DFT results

transition-state theory on r2SCAN+rVV10 predicts that the reaction N-H* + Mo(NtBu)2(NMe2)2 → N-Mo(NtBu)2(NMe2)* + HNMe2 (Mo(NtBu)2(NMe2)2 = bis(tert-butylimido)bis(dimethylamido)molybdenum) at a full inhibitor layer of acetic acid (bound by AcOH + NH2* → C2H3O2* + NH3; 4.3 per nm²) on amorphous Si3N4 with 4.3×10¹⁴ cm⁻² NH2 and 4.3×10¹⁴ cm⁻² NH (1.16 nm² slab cell, gas phase at 10 Pa) (remark: not checked against measurements; an unconfirmed saddle; crowded by its periodic images; its edge-sharing tetrahedra may be unusually reactive; one patch of a glass that a learned potential made; the slab has a lower form; with estimated vibrations) has a log10(r_net / s⁻¹) per site at 150 °C, competing reactions neglected of -19.9, a log10(r_net / s⁻¹) per site at 250 °C, competing reactions neglected of -17.1 and a log10(r_net / s⁻¹) per site at 350 °C, competing reactions neglected of -15.2.
transition-state theory on r2SCAN+rVV10 predicts that the reaction [C2F3O2]* + MoO2Cl2 → Cl* + [C2F3O2]MoO2Cl at a full inhibitor layer of CF3COOH (bound by CF3COOH + OH* → C2O2F3* + H2O; 3.4 per nm²) on a-SiO2 (4.1 OH/nm²) (1.45 nm² slab cell, gas phase at 10 Pa) (remark: not checked against measurements; one patch of a glass that a learned potential made; the slab has a lower form; with estimated vibrations) has a log10(r_net / s⁻¹) per site at 250 °C, competing reactions neglected of -13.5, a log10(r_net / s⁻¹) per site at 400 °C, competing reactions neglected of -10.7 and a log10(r_net / s⁻¹) per site at 550 °C, competing reactions neglected of -8.9.
transition-state theory on r2SCAN+rVV10 predicts that the reaction Hf(OiPr)4 → C12H27HfO4* + H* (by C-H scission; Hf(OiPr)4 = tetraisopropoxohafnium) at a full inhibitor layer of aniline (bound by aniline → C6H6N* + ½ H2; 1.9 per nm²) on bare ruthenium(0001) (1.57 nm² slab cell, gas phase at 10 Pa) (remark: not checked against measurements; an unconfirmed saddle; assumes that the H is carried off; with estimated vibrations) has a log10(r_net / s⁻¹) per site at 150 °C, competing reactions neglected of 1.8, a log10(r_net / s⁻¹) per site at 250 °C, competing reactions neglected of 3.7 and a log10(r_net / s⁻¹) per site at 350 °C, competing reactions neglected of 4.0.
transition-state theory on optB88-vdW//r2SCAN+rVV10 predicts that the reaction MoCl5 → MoCl4* + Cl* at a full inhibitor layer of bis(dimethylamino)dimethylsilane (bound by SiMe2(NMe2)2 → SiC4H12N* + C2H6N*; 1.3 per nm²) on bare tungsten(110) (1.48 nm² slab cell, gas phase at 10 Pa) (remark: not checked against measurements; an unconfirmed saddle; the adsorbed precursor is ionized, so this holds only at about one per cell; the inhibitors move aside, over an unknown barrier; with estimated vibrations) has a log10(r_net / s⁻¹) per site at 250 °C, competing reactions neglected of 4.1, a log10(r_net / s⁻¹) per site at 400 °C, competing reactions neglected of 4.1 and a log10(r_net / s⁻¹) per site at 550 °C, competing reactions neglected of 4.0.